First-principles data

## α-cristobalite SiO2(101) with 4.9 single silanols per nm², band of the symmetric C-H stretch of CH2 bonded to C and Si (one mode per cell) at the reacting site after the step O-H* + Si(nPr)(OMe)3 → O-Si(nPr)(OMe)2* + MeOH, 1.6 nm² cell
DFT (PBEsol) results
remark: such values missed their lab check in r2SCAN+rVV10; the product may have lower forms
ω_harm: 2933 cm^-1

## P42/nmc tetragonal HfO₂ containing 25% cerium on the metal sites, unstressed, disorder represented by a single Hf₂₄Ce₈O₆₄ quasirandom cell
r²SCAN+rVV10 results
remark: the tetragonal cell is distorted, and is tetragonal only on average; the cell is held, and may deform if free
ω_eff of the polar phonons: 166 cm^-1

## 4H-carborundum, (V_Si + V_C) complex, hk configuration, Si(h) and C(k) sites, total magnetic moment 1 μ_B for q = +1 and 2 μ_B for q = 0
hybrid DFT (HSE06) results
remark: the spin is unsure; may be a broken-symmetry spin state; such energies were too low in their lab check
Eem for electron capture at q = +1 (vertical, if radiative): 1.84 eV
vertical optical ionization energy, electron to the conduction band, initial charge state 0: 2.37 eV
vertical emission energy for radiative hole capture at charge state 0: 0.77 eV
Franck-Condon photoionization energy for hole release from charge +1: 1.30 eV

## cubic iridium (Ir) (space group No. 225), unsupported Ø 0.84 nm nanowire with [100] axial orientation, made, 15 atoms in one repeat length
RPBE on rescaled r²SCAN geometries results
remark: the relaxation wasn't fully converged; functionals differ widely on its moments
density of states at the Fermi level: 1.78 states/(eV atom)

## the gas-phase dissociative electron attachment e⁻ + CoOI → CoO⁻ + I
PBE0-D3(BJ)//ωB97X-D3(BJ) results
remark: not checked against measurements; a ground state's spin is unsure
reaction threshold energy from thermochemistry at 0 K: 1.37 eV

## gaseous CH3NC(CH3)NCO, 10 Pa in N₂ diluent (100 Pa)
unimolecular rate theory on ωB97M(2)//PBE0-D3(BJ) results
remark: the same calculation in ωB97M-V missed its lab check on main-group rates; faster routes may be missing
log10 k_uni (k_uni in s⁻¹, summed over all one-step decomposition channels) at 100 °C: -11.5
log10 k_uni (k_uni in s⁻¹, summed over all one-step decomposition channels) at 200 °C: -6.1
log10 k_uni (k_uni in s⁻¹, summed over all one-step decomposition channels) at 300 °C: -2.6
log10 k_uni (k_uni in s⁻¹, summed over all one-step decomposition channels) at 400 °C: -0.1
onset temperature of one-step unimolecular decomposition, criterion k_tot = 0.01 s⁻¹: 320 °C

## amorphous Al2O3 with 7.2 OH per nm², MoF6 adsorbed on a full inhibitor layer of (dimethylamino)trimethylsilane (bound by SiMe3(NMe2) + H* → SiC3H9* + C2H7N; 2.7 per nm²), less one molecule per cell,, 1.11 nm² cell
r²SCAN+rVV10 results
remark: one patch of a glass that a learned potential made; the slab has a lower form
minimum interatomic distance between F of the adsorbed molecule and H of the substrate surface: 1.69 angstrom
minimum interatomic distance between Mo of the adsorbed molecule and O of the substrate surface: 2.14 angstrom
Δz of the precursor's Mo from the undisturbed layer's top heavy atom, positive above it: -1.4 angstrom
Bader net charge of the adsorbate: -0.26 e

## N₂H₄* dissociation into NH₂NH* + H* on the Rh(111) surface at an acac coverage of 1.3 nm⁻², 1.57 nm² cell, acac: acetylacetonate
harmonic transition-state theory on optB88-vdW//rev-vdW-DF2 results
remark: the same calculation in rev-vdW-DF2 missed its lab check on clean surfaces' barriers
log10 of the forward rate coefficient in s⁻¹ at 200 °C: 4.7
log10 of the forward rate coefficient in s⁻¹ at 300 °C: 6.2
log10 of the forward rate coefficient in s⁻¹ at 400 °C: 7.2
log10(k_rev/s⁻¹) at 300 °C, per site at unit coverages: 3.7

## clean NiAl(110), surface Ni atom (bonded to 6 Al and 4 Ni, and to Br of the adsorbate; 0.2 Å below the adsorbate-free surface's top heavy atom; one of 2 alike) beside adsorbed atomic Br, θ = 1.08 nm⁻²
PBEsol ΔSCF on r²SCAN+rVV10 geometries results
remark: its lab check passed, but had no case like this
EB(Ni 2p3/2) (EF = 0, calibrated to one experimental line): 852.49 eV
XPS chemical shift of Ni 2p3/2 from the substrate component: -0.38 eV

## gaseous Co(Me-amd)3, Me-amd: N,N'-dimethylacetamidinato
PBE0-D3(BJ) results
molecular dipole moment: 0.15 D
ε_HOMO: -4.98 eV
calculated HOMO-LUMO energy gap: 4.72 eV
vibrational zero-point energy: 1035.6 kJ mol⁻¹
S° at T = 298 K: 729 J/(mol K)
harmonic frequency of the strongest IR band: 1640 cm^-1

## clean Ru(0001), N atom (bonded to N, and to Ru of the surface) of intact adsorbed N2, θ = 0.99 nm⁻²
RPBE ΔSCF on r²SCAN+rVV10 geometries results
EB(N 1s) (EF = 0, calibrated to one experimental line): 400.12 eV

## dissociation of gaseous IrCl(NH₂) into IrCl and NH₂
CCSD(T)//ωB97X-D3(BJ) results
remark: not checked against measurements; a ground state's spin is unsure; spin-contaminated
D_0: 3.56 eV

## gas-phase dissociative electron attachment e⁻ + GaCl(OEt) → GaCl⁻ + OEt
B2GP-PLYP-D3(BJ)//ωB97X-D3(BJ) results
remark: not checked against measurements; a structure keeps a stray imaginary mode
reaction threshold energy from thermochemistry at 0 K: 1.38 eV

## gaseous Fe(C4H6), name: (butadiene)iron
PBE0-D3(BJ)//ωB97X-D3(BJ) results
remark: the triplet is spin-contaminated, so the true gap may differ much
triplet energy relative to the quintet (without ZPE): 0.54 eV

## gaseous ReBr4
PBE0-D3(BJ) results
remark: a ground state's spin is unsure
energy of the doublet relative to the quartet: 22.5 kJ/mol

## adsorbate-free monoclinic WO₃(001) surface, ordered monolayer of the carboxylic acid C9H18O2 (R-COOH → RCOO* + H*, R = octyl, H* on a surface anion), grafting density 1.84 molecules/nm², 1 per simulation cell
rev-vdW-DF2 results
remark: protons moved, so the layer isn't quite the equation's product
total number of gauche linkages in the tails: 0 per cell
mean molecule–substrate bond count: 1 per molecule
O_ads–W_surf bond distance: 2.20 angstrom

## zinc-blende GaAs (space group F-43m), interstitial Ru, in its lowest form at each charge
hybrid DFT (HSE06) results
relaxation volume at charge +1, Fermi level at the top of the valence band: 6.7 Å³
V_rel (q = +1, EF = CBM): 25.4 Å³
minimum dE_f/dε over defect orientations for biaxial tensile strain in the (001) plane, q = +1, EF at the VBM: -70 meV/%
max. slope of formation energy vs. (001) biaxial tensile strain across orientational variants of the defect, q = +1, EF = VBM: 36 meV/%
strain sensitivity of the defect formation energy under [110] uniaxial tensile stress, signed minimum over orientations (q = +1, Fermi level at VBM): -34 meV/%
maximum strain derivative of the defect formation energy over orientations, uniaxial tension along [110], charge state +1, Fermi level at the VBM: 18 meV/%

## molecular N₂ trapped interstitially in an amorphous In/Ga/Zn oxide, In:Ga:Zn = 1:1:2, located by a void, where at net charge 0 it sits as N₂ in molecular form, one N free of metal bonds and the other forming a 2.49 Å Zn–N bond, electron chemical potential at the CBM, referred to gaseous N₂
HISS results
remark: a learned potential made the glass; not checked against measurements; without dispersion; one site in one model
E_f (q = 0): 1.99 eV

## Al2La (space group Fd-3m), La on Al's site paired with interstitial Al, lowest such form found
PBEsol + dilute-defect thermodynamics with r²SCAN vibrations results
remark: not checked against measurements
log10 of the equilibrium defect concentration per lattice site at 400 °C in the stoichiometric crystal: -29.0
log10 of the equilibrium defect concentration per lattice site at 400 °C with 0.2 at.% excess Al: -34.7
log10 of the equilibrium defect concentration per lattice site at 400 °C with 0.2 at.% excess La: -22.2

## non-polar orthorhombic (Pbcn) HfO2 with Sc on 6.25% of the cation sites and Ta on 6.25% of the cation sites, stress-free, one quasi-random Hf28Sc2Ta2O64 cell
r²SCAN+rVV10 results
effective coordination number of O: 2.9
average bond distance of O to its bonded neighbors: 2.073 angstrom

## polar orthorhombic HfO₂ (space group 29) with cation-site Be at 3.12% and compensating O vacancies on 1.56% of the O sublattice, coherently strained (111) film, 0% biaxial, disorder represented by one Hf₃₁BeO₆₃ quasirandom cell, single ferroelectric domain, 1-axis long, 3-axis parallel to the fluorite-referenced polarization
DFT (LDA) results
remark: not checked against measurements
elastic modulus C44: 91 GPa
elastic modulus C55: 93 GPa
elastic modulus C66: 131 GPa

## an interstitial O2 molecule in amorphous In-Ga-Zn oxide (In:Ga:Zn = 1:3:2), at a site beside a void where it rests at charge 0 as a triplet O2 molecule, with O bonded to no metal, and O bonded to no metal, Fermi level at the conduction band minimum, against O2 gas
DFT (r2SCAN) results
remark: a learned potential made the glass; not checked against measurements, and a related check on crystals missed; without dispersion; one site in one model
E_f (q = 0): 0.42 eV
E_f (q = -1): 0.40 eV
E_f (q = -2): 0.16 eV

## O-vacancy defect near the interface of an amorphous HfO₂ film on amorphous InGaZn₄O₇, z = 0.6 Å into amorphous InGaZn₄O₇, with z = 0 at interface 1
hybrid DFT (HSE06) results
remark: one site in one model; shallow levels aren't counted; a nearby site is lower; a lower state of another sort isn't counted; includes a wider rearrangement of the stack; a lower structure may be missing
stable defect charge from VBM to CBM of amorphous InGaZn₄O₇: 2 e

## C + Hf system (two neutral atoms in free space), lowest electronic state found, head-on collision, vs. center-of-mass energy
scalar-relativistic CCSD(T) results
remark: not checked against measurements
distance of closest approach at 300 eV: 0.635 angstrom
distance of closest approach at 1000 eV: 0.4351 angstrom
distance of closest approach at 3000 eV: 0.2884 angstrom

## one N atom replacing one O atom in amorphous In-Ga oxide (In:Ga atomic ratio 1:2), O site, original bond lengths 1.82 Å (Ga), 2.10 Å (In), 2.21 Å (In)
DD-PBE0 results
remark: a learned potential made the glass; not checked against measurements, and a related check on crystals missed; one site in one model
ΔE for filling V_O with ½N₂ (q = 0 → -1, EF = E_CBM, negative if favorable): -0.16 eV
ΔE for filling V_O with ½N₂ (q = +2 → -1, EF = E_CBM, negative if favorable): -1.66 eV

## clean monoclinic HfO₂(001) slab, Cl atom (bonded to Hf of the surface; accepting an H bond from O) of reacted HCl (split into Cl (on Hf) and H (on O)), θ = 0.95 nm⁻²
r²SCAN on r²SCAN+rVV10 geometries results
remark: the surface is metastable, as it has a lower form; other products may be lower
Bader effective charge of chlorine in the ground state: -0.69 e
atoms-in-molecules (AIM) charge on Cl with the core vacancy present and its charge counted: 0.06 e
change in adsorbate Bader electron population from the ground state to the core-hole state (overestimates electron transfer): 0.25

## aqueous cleavage of the Hf-N bond of Hf(NH2)3-NHHf(NH2)3 (a cluster model of a nitrogen-rich nitride of Hf) by HF with H3O⁺, 1 M pre-complexed etchant, +3 explicit H2O, new metal-ligand bond forms first
ωB97M-V/C-PCM//B3LYP-D4 results
remark: this method missed its lab check; the change with temperature is unreliable; the metal has fewer neighbors than in many solids, so may react far more easily than its film; the metal may hold too few waters; ωB97M-V's barriers on metals are below measured ones; forms with a further bridge, which can be much lower, were left out
log₁₀(k_TST/s⁻¹) per bond (80 °C, [preassociated etchant] = 1 M): 7.4

## (010)-oriented β-Ga₂O₃ with a hydroxylated surface (5.8 bridging and 5.8 terminal OH per nm²), treated with HCl to an adsorbed density of 2.9 nm⁻², 1.37 nm² slab cell
r²SCAN+rVV10 results
avg. Bader partial charge, added H on 1 O: 0.64 e
average H–O distance for added H with 1 bonded O neighbours: 1.001 angstrom

## c-diindium trioxide, Bᵢ
DFT (r2SCAN) results
Bader charge on B for defect charge state q = +3: 2.41 e

## amorphous phase of In-Ga-Zn-O with 1:1:4 cation stoichiometry, In atom (neighbours O at 2.12, 2.13, 2.14, 2.22 and 2.37 Å; nearest metal Zn at 3.27 Å), quenched sample no. 3, free of defects
DFT (r2SCAN) results
remark: not checked against measurements; a learned potential made the glass
ΔEB(In 1s, initial state) with respect to the pristine-film In average: 0.35 eV

## wurtzite AlN (space group P63mc), Ga on Al's site next to O on N's site, charge +1, atom: O with 3 Al at 1.92 to 1.94 Å and 1 Ga at 2.09 Å, part of the defect
PBEsol ΔSCF on r²SCAN geometries results
remark: such values missed their lab check
O 1s binding energy minus that of oxygen substituting for nitrogen in charge state +1: -0.25 eV

## bare Mo(110), Si atom (bonded to N and 3 C; one of 2 alike) of intact adsorbed SiMe3(NHSiMe3), coverage 0.89 per nm²
r²SCAN ΔSCF on r²SCAN+rVV10 geometries results
remark: not checked against measurements; the hole is probably overscreened in this small cell
core-level Si 2p3/2 binding-energy shift (relative to Si bonded to N and 3 C in gaseous SiMe3(NHSiMe3), after adding the adsorbate-free surface's work function): 0.01 eV
final-state (screening) part of the Si 2p3/2 shift (relative to Si bonded to N and 3 C in gaseous SiMe3(NHSiMe3), after adding the adsorbate-free surface's work function): -1.86 eV